Computed values

InAlN2 (Pmc21) by HSE06@PBE => calculated smallest direct gap 2.490 eV [experimental value: Al0.5In0.5N (alloy, wurtzite, P63mc): optical gap = 2.56 eV (film, sputtered on sapphire, degenerate n-type 10^20-10^21 cm-3, Burstein-Moss shifted)]
ordered CdS0.5Te0.5 (No. 115) by r²SCAN+rVV10 => electron effective mass 0.11 m_e